calcite-type FeBO3 in R-3c, transition: Néel; r2SCAN+U fit to orders, Monte Carlo; Néel temperature by the fit to orders 303 K [experimental value: Néel temperature = 348 K (single crystal, approximate)]
KAlH4 in I41/a; DD-RSH-CAM; calculated excess of the least direct gap over the band gap by DD-RSH-CAM 0.30 eV
Ti5CuSn3 in P63/mcm; DFT (r2SCAN); energy of formation -0.38 eV per atom
Co2Fe3Cl14 in P1; r2SCAN+rVV10 (remark: the magnetic order is undecided); net moment 0.00 μB per atom